Co6Mg3AlSi2 [Immm] by LDA => formation energy -0.39 eV/atom
SrAs2O6 [P63/mcm] by HSE06 => volume 12.4 Å³/atom
Sn2Ge3 [C2/m], neutral Ge vacancy (site 1 of 3), 30-atom cell by PBEsol => mean outward shift of the defect site's first shell of neighbours -0.575 Å, largest shift of a host atom 2.094 Å
LaZr2NbO8 [C2], neutral V_Zr (4-fold site), simulation box of 24 atoms by HSE06 => calculated widest gap near the Fermi level 0.904 eV, calculated gap between filled and empty levels 0.532 eV, net spin moment of the cell 4 μB, largest spin moment on one atom 0.541 μB
MgZrO3(10-11) surface [R-3], film thickness 8.8 Å by r²SCAN+D3(BJ)-ATM => surface energy 1.73 J/m2
Al6P5Sb [C2] by MACE-MPA-0+D3(BJ) (machine-learned potential) => elastic Debye temperature 461.0 K
HfZr2 [P-62m] by HSE06 => density of states within about 0.4 eV of the Fermi level 0.683 states/eV per atom
AgAlS2 [P3m1], Pb_Al, substitution level 1/9 by HSE06 (remark: doubtful: it includes the strain energy of another functional's geometry) => substitution energy 3.64 eV
LuTaO4 [P2/c], Rh_Lu, substitution level 1/4 by PBEsol => calculated widest gap near the Fermi level 1.596 eV, calculated gap between filled and empty levels 1.596 eV
PdTe2 [P-3m1], Br substituting for Te, 1 in 18 by r²SCAN+rVV10 => density of states within about 0.4 eV of the Fermi level 0.453 states/eV per atom
Ba2FeTaO6 [P4/mmm] by r2SCAN (remark: not the ground state) => lattice constant a 4.029 Å, lattice constant c 8.303 Å
Sc5ZrIn4 [P4/mmm] by LDA => density of states within about 0.2 eV of the Fermi level 0.837 states/eV per atom
InAlS3 [Cmc21], sheet, 3 layers by r²SCAN+rVV10 => electron affinity 4.55 eV
CaMgCu(110) surface [P21/c], film thickness 8.3 Å by PBEsol => surface energy 0.92 J/m2
RuGa [P4/mmm], ε_biaxial = -1.5%, strain plane (001) by r2SCAN => density of states within about 0.4 eV of the Fermi level 0.771 states/eV per atom
Z phase (NbCrN), In_Cr, substitution level 1/8 by r²SCAN+rVV10 => substitution energy 2.38 eV